Simulation summary

bare W(110) vs. amorphous Si3N4 (4.3 nm⁻² NH2, 4.3 nm⁻² NH), initial uptake of dimethylbis(methylcyclopentadienyl)hafnium after the inhibitor aniline (100 Pa; a layer with a one-molecule gap in each cell wherever it stays), precursor partial pressure 10 Pa
functional: transition-state theory on rev-vdW-DF2//r²SCAN+rVV10 (no better than guessing on published processes)
remark: this method missed its lab check on sticking probabilities; first steps on ideal surfaces, not a film's selectivity; one patch of a glass that a learned potential made; the slab has a lower form; this approach missed its lab check on selectivity; uptake on W(110) may be too high
log10 of the uptake selectivity for W(110) over Si3N4 (ratio of rates) at 150 °C: 10.5
log10 of the uptake selectivity for W(110) over Si3N4 (ratio of rates) at 250 °C: 9.8
log10 of the uptake selectivity for W(110) over Si3N4 (ratio of rates) at 350 °C: 9.4